At the r²SCAN + spin-orbit coupling level, TiNiSi-type YPdAl (r²SCAN meta-GGA geometry, axes labelled c, a, b from longest to shortest) shows an average carrier speed at the Fermi level of 4.79 ×10⁵ m/s.

According to r²SCAN + spin-orbit coupling, ZrIr3B4 (P63/m) (r2SCAN structure) has an average carrier speed at the Fermi level of 3.24 ×10⁵ m/s.

According to PBEsol, BaOs4Sb12 (Im-3) (r2SCAN structure) has an average carrier speed at the Fermi level of 2.67 ×10⁵ m/s.

At the r²SCAN + spin-orbit coupling level, orthorhombic SrAu3In3 (Pmmn) (relaxed using the r2SCAN functional, a the shortest axis and c the longest) shows an average carrier speed at the Fermi level of 7.54 ×10⁵ m/s.

According to LAK, tetragonal molybdenum disilicide (r²SCAN geometry) has an average carrier speed at the Fermi level of 6.40 ×10⁵ m/s.

According to r²SCAN + spin-orbit coupling, rhombohedral CaIr3Si7 (R-3c) (r²SCAN geometry) has an average carrier speed at the Fermi level of 3.75 ×10⁵ m/s.

At the r2SCAN level, L12 ZrRh3 (Pm-3m) (r²SCAN geometry) shows an average carrier speed at the Fermi level of 5.67 ×10⁵ m/s.

At the r²SCAN + spin-orbit coupling level, rock salt lanthanum monotelluride (Fm-3m) (r²SCAN geometry) (remark: without dispersion, so weakly bound layers or chains may lie too far apart) shows an average carrier speed at the Fermi level of 7.13 ×10⁵ m/s.